Q: What does PBEsol give for TaAsTe (Immm)?
A: The density of states within about 0.2 eV of the Fermi level is 0.517 states/eV per atom, the shear modulus (Hill average) is 61.87 GPa, the Young's modulus (Hill average) is 156.7 GPa, the Poisson's ratio (Hill average) is 0.266, the longitudinal speed of sound in a polycrystal is 4.329 km/s and the transverse speed of sound in a polycrystal is 2.443 km/s.

Task: estimate the r2SCAN+D3(BJ) result for a neutral N vacancy (site 1 of 3) in GaAl5N3As3 (P1) (24-atom cell).
Answer: density of states within about 0.4 eV of the Fermi level 0.119 states/eV per atom

Q: What does SCAN+rVV10 give for the (110) InMg2Rh3 surface (P4/mmm) (film 6.6 angstroms in thickness)?
A: The work function is 4.49 eV.

Q: What does rMGGAC give for Mg substituting for Ga (site 2 of 7) in Ga7AlN8 (P3m1) (14.3% Mg)?
A: The net spin moment of the cell is 0.946 μB and the largest spin moment on one atom is 0.609 μB.

Q: What does r2SCAN give for the (100) surface of Pt2AuAg8 (C2/m) (7.0 Å film) (remark: doubtful)?
A: The density of states within about 0.2 eV of the Fermi level is 0.314 states/eV per atom.

Q: What does r2SCAN+rVV10+SOC give for a neutral Sn vacancy in Y6CoSn2 (P31m) (27-atom cell, from the pure elements)?
A: The formation energy is 3.34 eV.

Q: What does LDA give for Si substituting for P (next to 2 Al and 2 B) in GaAl3B2P6 (C2) (1 in 18) (remark: doubtful: it includes the strain energy of another functional's geometry)?
A: The substitution energy is 1.69 eV.

Q: What does rVV10 give for a neutral Se vacancy (next to 1 Hf and 2 Zr) in Hf3ZrS4Se4 (P2/m) (24-atom cell, from the pure elements)?
A: The formation energy is 3.38 eV.

Task: estimate the HSE06 result for a neutral La vacancy (VLa) (7-fold site) in La3O7Sb (Cmcm) (supercell of 44 atoms).
Answer: mean outward shift of the defect site's first shell of neighbours 0.123 Å and largest shift of a host atom 0.230 Å

Q: What does PBEsol give for the (11-20) I2RbTl surface (R3m) (film 14.7 angstroms in thickness)?
A: The ionization energy is 5.04 eV.

Task: estimate the rVV10 result for a sheet of Sn3S3Se2Te (Cm) (1 layer) (remark: doubtful).
Answer: work function 5.78 eV

Task: estimate the PBEsol+D3 result for Pb at the Sb position (PbSb) (site 2 of 3) in a sheet of BiSb3SeTe5 (substitution level 1/6) (remark: doubtful).
Answer: work function 5.12 eV